First-principles data

Calculations on Ba₄Sb₆O₁₉ [Pn3̄] with HSE yield a theoretical Eg of 3.52 eV.
Calculations on CsRbBa₂Hf₂Ta₂O₁₂ [Amm2] with r²SCAN yield a theoretical Eg of 2.26 eV.
Calculations on LiSr₂₃Zr₄O₃₂ [Cm] with PBE0 yield a theoretical Eg of 0.00 eV.
With HSE, we obtain for Sn₂Ge₂Te₂SeS [Pmc2₁] a theoretical Eg of 0.70 eV.